{"formula": "gaseous AlCl3", "case": "10 Pa in 100 Pa of N2", "xc": "r2SCAN-D4//PBE0-D3(BJ)", "remark": "not checked against measurements", "log10 of the equilibrium fraction of formula units present as monomers at 100 °C": -2.9, "log10 of the equilibrium fraction of formula units present as monomers at 200 °C": -0.9, "log10 of the equilibrium fraction of formula units present as monomers at 300 °C": 0.0, "log10 of the equilibrium fraction of formula units present as monomers at 400 °C": 0.0}
{"formula": "gaseous NbF5", "case": "10 Pa in N2 carrier gas at 100 Pa", "xc": "r2SCAN-D4//PBE0-D3(BJ)", "remark": "not checked against measurements", "log10 of the equilibrium fraction of formula units present as monomers at 100 °C": -0.1, "log10 of the equilibrium fraction of formula units present as monomers at 200 °C": 0.0, "log10 of the equilibrium fraction of formula units present as monomers at 300 °C": 0.0, "log10 of the equilibrium fraction of formula units present as monomers at 400 °C": 0.0}
{"formula": "gaseous Al(CH3CH2CH2CH2)(CH3)2", "case": "10 Pa in N2 carrier gas at 100 Pa", "xc": "ωB97M(2)//PBE0-D3(BJ)", "remark": "not checked against measurements", "log10 of the equilibrium fraction of formula units present as monomers at 100 °C": 0.0, "log10 of the equilibrium fraction of formula units present as monomers at 200 °C": 0.0, "log10 of the equilibrium fraction of formula units present as monomers at 300 °C": 0.0, "log10 of the equilibrium fraction of formula units present as monomers at 400 °C": 0.0}
{"formula": "gaseous CuI", "case": "10 Pa in 100 Pa of N2", "xc": "r2SCAN-D4//PBE0-D3(BJ)", "remark": "not checked against measurements", "log10 of the equilibrium fraction of formula units present as monomers at 100 °C": -18.8, "log10 of the equilibrium fraction of formula units present as monomers at 200 °C": -13.1, "log10 of the equilibrium fraction of formula units present as monomers at 300 °C": -9.4, "log10 of the equilibrium fraction of formula units present as monomers at 400 °C": -6.8}
{"formula": "gaseous RhCl(PF3)2", "case": "10 Pa in N2 carrier gas at 100 Pa", "xc": "PBE0-D3(BJ)", "remark": "not checked against measurements", "log10 of the equilibrium fraction of formula units present as monomers at 100 °C": -8.8, "log10 of the equilibrium fraction of formula units present as monomers at 200 °C": -5.5, "log10 of the equilibrium fraction of formula units present as monomers at 300 °C": -3.3, "log10 of the equilibrium fraction of formula units present as monomers at 400 °C": -1.7}
{"formula": "gaseous Al(N(CH3)2)3", "case": "10 Pa in 100 Pa of N2", "xc": "ωB97M(2)//PBE0-D3(BJ)", "remark": "not checked against measurements", "log10 of the equilibrium fraction of formula units present as monomers at 100 °C": -6.6, "log10 of the equilibrium fraction of formula units present as monomers at 200 °C": -3.7, "log10 of the equilibrium fraction of formula units present as monomers at 300 °C": -1.8, "log10 of the equilibrium fraction of formula units present as monomers at 400 °C": -0.5}
{"formula": "gaseous CoCl2", "case": "10 Pa in N2 carrier gas at 100 Pa", "xc": "ωB97M-V//PBE0-D3(BJ)", "remark": "not checked against measurements; spin-contaminated; a ground state's spin is unsure", "log10 of the equilibrium fraction of formula units present as monomers at 100 °C": -3.1, "log10 of the equilibrium fraction of formula units present as monomers at 200 °C": -1.2, "log10 of the equilibrium fraction of formula units present as monomers at 300 °C": -0.1, "log10 of the equilibrium fraction of formula units present as monomers at 400 °C": 0.0}